DFT results

When CoF5(H2O)²⁻ (aq) (six-coordinate octahedral, total spin 0) is calculated with ωB97M-V/SMD//B3LYP-D4 with no outer waters (remark: a species may have a lower form), the Co partial atomic charge (IAO) is 1.63 e, the IAO charge per coordinated F (avg.) is -0.75 e, the sum of IAO atomic charges over the coordinated water molecule is 0.14 e and the IAO charge on the most positive H is 0.430 e.
When aqueous-phase [Co(NH3)(H2O)5]3+ (six-coordinate octahedral, total spin 0) is calculated with ωB97M-V/SMD//B3LYP-D4 with no outer waters, the Co partial atomic charge (IAO) is 1.49 e, the intrinsic atomic orbital charge on the ammonia ligand is 0.38 e, the average IAO charge per water ligand is 0.23 e and the IAO charge on the most positive H is 0.460 e.